DFT results

| compound | system | functional | remark | result |
|---|---|---|---|---|
| (2×2)-O/Ru(0001) (0.25 ML, hcp hollow) | surface Ru atom (bonded to 9 Ru, and to O and C of the adsorbate; 1.2 Å below the adsorbate-free surface's top heavy atom; one of 2 alike) beside reacted RuCpEt(CO)2 (split into C7H5O2Ru (on Ru) and C2H5 (on Ru)), surface coverage 0.99 nm⁻² | r²SCAN on r²SCAN+rVV10 geometries | other products may be lower | net Bader charge of the ruthenium atom in the ground state 0.19 e; Bader charge on Ru in the core-hole state, including the charge of the hole -0.12 e; difference between the highest and lowest initial-state Ru 3d5/2 shifts of like atoms 0.06 eV |
| RuAl(110) (clean surface) | surface Ru atom (bonded to 6 Al and 4 Ru, and to O of the adsorbate; level with the adsorbate-free surface's top heavy atom) beside reacted NO (split into N (on Al and Ru) and O (on Al and Ru)), surface coverage 1.00 nm⁻² | r²SCAN on r²SCAN+rVV10 geometries | other products may be lower | net Bader charge of the ruthenium atom in the ground state -1.44 e; Bader charge on Ru in the core-hole state, including the charge of the hole -1.33 e |